Calculated properties

## monoclinic indium aluminum sulfide InAlS2 (space group C2/m)
PBEsol results
ΘD (elastic): 256.7 K

## monoclinic Ba2 Br2 C1 N2 (space group C2/m)
HISS results
computed largest energy gap near the Fermi level: 5.520 eV
computed energy separation between the highest filled and lowest empty states: 5.520 eV

## trigonal Cl2 P1 Rh1 (space group P3m1), nanosheet, 3 layers
HSE06+D3 results
mean distance to the closest neighbouring atom: 2.198 angstrom
thickness d from the bottommost to the topmost atom: 19.95 angstrom
mean layer spacing: 7.684 angstrom

## orthorhombic Ni-Au-Sn compound NiAuSn2 (space group Pmmn), (1 0 0) face, 5.8 Å film
r2SCAN results
remark: doubtful
average DOS within approximately ±0.2 eV of the Fermi level: 0.571 states/eV per atom

## BaCaCdSb2 (space group Cmc21), Ag substituting for Cd, 1 in 6
PET-MAD-S 1.6+D3(BJ) (machine-learned potential) results
substitution energy: 0.54 eV

## triclinic As2 La1 Sb4 Y5 (space group P1)
MS-PBEl results
remark: doubtful: it includes the strain energy of another functional's geometry
E_form: -1.34 eV/atom

## cubic TaC, germanium-on-carbon substitution (GeC), 1 in 27
optB86b-vdW results
remark: doubtful: it includes the strain energy of another functional's geometry
substitution energy: 4.29 eV

## orthorhombic niobium platinum germanide NbPtGe (space group Pnma), (0 1 0) face, 3.9 Å film
PBEsol results
average DOS within approximately ±0.2 eV of the Fermi level: 0.802 states/eV per atom